DFT results

Task: estimate the DFT-r2SCAN result for BaCr<sub>6</sub>S<sub>8</sub> [R-3, rhombohedral].
Answer: θ<sub>CW</sub> -432 K

Task: estimate the DFT-r2SCAN result for Na<sub>3</sub>Cr<sub>3</sub>SiSe<sub>8</sub> [R-3m, rhombohedral].
Answer: θ<sub>CW</sub> 52 K